First-principles data

| compound | case | method | remark | result |
|---|---|---|---|---|
| low-density a-InGaZnO4 model with ρ = 4.75 g·cm⁻³ | O atom (bonded to 1 In, 1 Ga and 2 Zn; 3.24 Å from the defect) at an O vacancy (charge 0; the missing O was bonded to 1 Ga and 2 Zn; nearest metals Ga at 1.5 Å, Zn at 1.7 Å, Zn at 2.8 Å, In at 3.1 Å and Ga at 3.6 Å) | r²SCAN | not checked against measurements; a learned potential made the glass; with the core hole its sign may differ | O 1s XPS binding energy shift (initial-state approximation) referenced to the mean of all O sites in the defect-free film 0.53 eV; ΔEB(O 1s, initial state) with respect to the same site in the defect-free cell -0.22 eV |
| adsorbed AlHI2 on Mo(110) | - | optB88-vdW//rev-vdW-DF2 | the same calculation in rev-vdW-DF2 missed its lab check on binding energies; a bond is so stretched that an adsorbate may be little more than its pieces; some starts fell apart, so it may be short-lived | harmonic Gibbs free energy of adsorption at 10 Pa and 200 °C -2.70 eV; harmonic Gibbs free energy of adsorption at 10 Pa and 300 °C -2.43 eV; harmonic Gibbs free energy of adsorption at 10 Pa and 400 °C -2.17 eV |
| (101)-oriented α-cristobalite SiO2 with 4.9 single surface silanol groups per square nanometer | etch step (*O)3Si(CH3) + HF(g) + H2O(g) → (*O)2SiF(CH3) + *OH + H2O(g) (HF breaking the Si-O back bond, with H2O as the proton's relay), simulation box with 1.63 nm² in-plane area | r2SCAN+rVV10 | - | zero-point energy correction to the barrier relative to the adsorbed reactant 0.04 eV; zero-point vibrational energy (ZPVE) contribution to the transition state energy relative to isolated reactants 0.22 eV; E_coads(with ZPE) − E_coads(without ZPE) for both molecules before reaction 0.19 eV; change in zero-point energy from isolated reactants to isolated products 0.13 eV |
| aqueous cleavage of the Si-O bond of Si(OH)3-OCH3 (a cluster model of deposited SiO2) by acid hydrolysis with H3O⁺ | 3 added explicit waters, c(etchant) = 1 mol/L, along the associative path | ωB97M-V/SMD//B3LYP-D4 | this method missed its lab check; the change with temperature is unreliable; probably too high, as the hydronium must stay beside the bond | ΔG‡(80 °C, largest rise from reactants or any earlier minimum) 78.7 kJ/mol; log10 of the per-bond transition state theory rate in s⁻¹ at 80 °C in 1 M etchant 1.2; ΔG‡(160 °C, largest rise from reactants or any earlier minimum) 95.3 kJ/mol; log10 of the per-bond transition state theory rate in s⁻¹ at 160 °C in 1 M etchant 1.5 |
| Si interstitial near the SiO2/Si3N4 interface | 6.6 Å into the amorphous Si3N4 from interface 2, bonded to 4 N at charge +4, bonded to 1 H + 2 N + 1 Si at charge -2, Fermi level at the VBM of amorphous Si3N4, against Si | HSE | one site in one model; probably a metastable form; the defect moves or rebonds away from this site; not checked against measurements | formation energy, charge state +1 -1.35 eV |
| clean (100) surface of TiN | surface N atom (bonded to 5 Ti, and to C of the adsorbate; 0.1 Å below the adsorbate-free surface's top heavy atom) beside intact adsorbed CO2, adsorbed at an areal density of 0.86/nm² | r2SCAN+rVV10 | - | shortest N–Ti bond 2.13 angstrom; longest N–Ti bond 2.26 angstrom; distance from surface N to the bonded C atom of the adsorbate 1.40 angstrom |
| gaseous SiH3(NH2) | - | PBE0-D3(BJ) | - | d(Si-H), centre to ligand 1.485 angstrom; d(Si-N), centre to ligand 1.721 angstrom; IAO partial charge of the central Si atom 0.81 e; q(Si) of the central atom from Bader analysis 2.83 e |
| amorphous Ga-Zn mixed oxide with a molar Ga-to-Zn ratio of 1:1 | O atom (neighbours Ga at 1.90 Å (which has 4 O), Ga at 1.93 Å (4 O), Zn at 1.99 Å (3 O), Zn at 2.20 Å (4 O); 2.45 Å from the defect) at an O vacancy holding two H (charge +1; as two H on metals; the missing O was bonded to 2 Ga and 1 Zn; nearest metals Ga at 2.0 Å, Zn at 2.0 Å, Ga at 2.4 Å, Zn at 3.1 Å and Ga at 3.2 Å) | LAK on r2SCAN geometries | a learned potential made the glass; the structure isn't a minimum in HSE06; this form is never the stable one in HSE06 | Fermi contact coupling A_iso of ¹⁷O -48.0 MHz; smallest-magnitude principal component of the oxygen-17 hyperfine interaction -39.4 MHz; intermediate-magnitude principal value of the ¹⁷O hyperfine tensor -39.5 MHz; principal ¹⁷O HFCC (largest in magnitude) -65.2 MHz |
| clean Ir(111) surface | Si atom (in Cl2Si; bonded to 2 Cl, and to 3 Ir of the surface) of reacted Si2Cl6 (split into Cl2Si (on Ir), Cl3Si (on Ir) and Cl (on Ir)), adsorbed at an areal density of 0.98/nm² | PBEsol ΔSCF on r2SCAN+rVV10 geometries | its lab check passed, but had no case like this; other products may be lower | Si 2p3/2 XPS peak position on a Fermi-referenced binding-energy scale calibrated with one measured line 100.50 eV |
| gas-phase dissociation Ag(dmae) → Ag + dmae | dmae: 2-dimethylaminoethoxo | B2GP-PLYP-D3(BJ)//ωB97X-D3(BJ) | not checked against measurements | BDE at 0 K 2.29 eV |
| gaseous LuI3⁻ | doublet, anion of: lutetium triiodide | ωB97X-D3(BJ) | - | net Hirshfeld charge on the Lu atom 0.10 e; q_Hirshfeld per I atom -0.37 e; net Hirshfeld spin population at the Lu site 0.88; Hirshfeld spin population on each I atom 0.04 |
| H/Si(111) (1 ML, one H on each top Si) | C atom (in C2H5; bonded to 2 H and C, and to Si of the surface) of reacted C2H4 (turned into C2H5 (with H from the slab, on Si)), adsorbed at an areal density of 0.87/nm² | PBEsol ΔSCF on r2SCAN+rVV10 geometries | not checked against measurements; other products may be lower | ΔBE(C 1s) vs. C bonded to 2 H and C in C2H4(g) -2.09 eV |
| amorphous Ga-Zn mixed oxide with a molar Ga-to-Zn ratio of 2:1 | O atom (bonded to 3 Ga; 3.28 Å from the defect) at an O vacancy (charge +2; the missing O was bonded to 3 Ga; nearest metals Ga at 2.0 Å, Ga at 2.2 Å, Ga at 2.4 Å, Zn at 3.1 Å and Ga at 3.1 Å) | LAK on r2SCAN geometries | such values missed their lab check; a learned potential made the glass | nuclear quadrupole coupling constant C_Q of ¹⁷O 4.41 MHz |
| interstitial H at the Σ11 (113)[1-10] symmetric tilt grain boundary in fluorite CoSi2 | GB solute coverage = 1.07 atoms nm⁻² | GGA-PBEsol | not checked against measurements | energy of segregation from the same kind of site in bulk CoSi2 to the most stable site (negative if bound) -0.45 eV |
| amorphous Al2O3 with 7.2 OH/nm² | reaction C5HF6O2* + H2 → Hhfac + H* at a full inhibitor layer of hexafluoroacetylacetone (enol) (bound by Hhfac + OH* → C5HO2F6* + H2O; 2.7 per nm²), 1.11 nm² of surface per supercell | ωB97M-V//r2SCAN+rVV10 | r2SCAN+rVV10 missed its lab check on layers' densities and losses; one patch of a glass that a learned potential made; the slab has a lower form | ETS relative to the separated reactants 1.81 eV; maximum barrier from a local minimum on the reaction path 1.71 eV; energy change of reaction from isolated reactants to adsorbed products 1.75 eV; reaction energy including product desorption, relative to the separated reactants 2.30 eV; reaction energy for desorption of the gaseous product 0.55 eV |
| a single Mo adatom on one layer of pseudomorphic Rh on Cu(111) | - | GGA-PBEsol | the added element's arrangement is assumed | nearest Rh neighbor distance at the minimum-energy binding site 2.27 angstrom; height above the topmost atom of the clean surface at the most stable adsorption site 1.93 angstrom; net atomic charge from Bader analysis at the most stable site 0.72 e; unsigned Hirshfeld spin moment of the adatom in its ground-state adsorption site 0.00 μB; energy in the hcp hollow less that in the fcc hollow -0.249 eV |
| gas-phase dissociative ionization e⁻ + Si(allyl)H3 → SiH3⁺ + allyl + 2 e⁻ | - | B2GP-PLYP-D3(BJ)//ωB97X-D3(BJ) | not checked against measurements | thermochemical threshold at 0 K 11.04 eV |
| aqueous Si(OH)F2-OSiH3 + H2F3⁻ reaction (Si–O cleavage, SiO2 cluster model) | 3 added explicit waters, c(etchant) = 1 mol/L, along the associative path | PBE0-D3(BJ)/SMD//B3LYP-D4 | this method missed its lab check | ΔG‡(25 °C, largest rise from reactants or any earlier minimum) 29.5 kJ/mol; log10 of the per-bond transition state theory rate in s⁻¹ at 25 °C in 1 M etchant 7.6 |
| platinum cluster (n = 4) on a graphene support | putative global minimum, unreacted with the surface | GGA-PBEsol | the same calculation in r2SCAN+rVV10 missed its lab check; the program warned about an electronic state | cluster binding energy per atom with respect to atoms in vacuum (> 0 if bound) 3.65 eV |
| gaseous ZrEtCl2 | name: dichloro(ethyl)zirconium | ωB97M-V//ωB97X-D3(BJ) | - | Zr(4d) character of the hole left by vertical ionisation 72 %; Zr(5s) character of the hole left by vertical ionisation 18 %; fraction of the vertically ionized orbital outside the occupied free-atom shells 4 %; √⟨r²⟩ of the orbital emptied upon vertical ionization 1.6 angstrom |
| wurtzite GaN co-doped with Ca (33.3% of cation sites) and Ta (16.7% of cation sites) | zero stress, one Ga24Ca16Ta8N48 special quasirandom structure (SQS), single-domain | DFT-LDA | not checked against measurements | 31 component of the piezoelectric stress tensor e -0.41 C/m2; 15 component of the piezoelectric stress tensor e -0.37 C/m2; effective piezoelectric stress coefficient e31,f of a clamped film -1.74 C/m2 |
| hydroxylated (-111) surface of monoclinic ZrO2, with 4.5 bridging OH groups per nm² | reaction C4H12NOSi* + H2 → C4H13NOSi + H* at a full inhibitor layer of bis(dimethylamino)dimethylsilane (bound by SiMe2(NMe2)2 + H* → SiC4H12N* + C2H7N; 2.3 per nm²), 1.33 nm² of surface per supercell | optB88-vdW//r2SCAN+rVV10 | r2SCAN+rVV10 missed its lab check on layers' densities and losses | energy change of reaction from isolated reactants to adsorbed products 1.50 eV |
| reaction acac* → CH3CCHC(CH3)O* + O* on Al-terminated RuAl(100) | acac: acetylacetonate | harmonic transition-state theory on RPBE//rev-vdW-DF2 | - | log10(k1/s⁻¹), forward step, T = 200 °C 6.8; log10(k1/s⁻¹), forward step, T = 300 °C 8.0; log10(k1/s⁻¹), forward step, T = 400 °C 8.8; 300 °C reverse rate constant per site at unit coverages, log10(k/s⁻¹) 5.4 |
| wurtzite beryllium oxide | nitrogen dopant on an oxygen site (NO) | HSE | not checked against measurements | emission linewidth at 300 K for electron capture by the 0 charge state 1.01 eV |